Calculated properties

the gas-phase reaction MgCp(OEt) → MgCp + OEt
functional: PBE0-D3(BJ)
d(Mg-O) to the leaving ligand in the reactant: 1.768 Å
overall Wiberg-Mayer bond order between the leaving ligand and the rest of the complex: 0.33
relaxed force constant (1/compliance constant) of the scissile bond: 304 N/m
atoms-in-molecules (AIM) charge on the leaving ligand in the reactant: -0.89 e
vertical bond dissociation energy, electronic energy only: 386 kJ mol⁻¹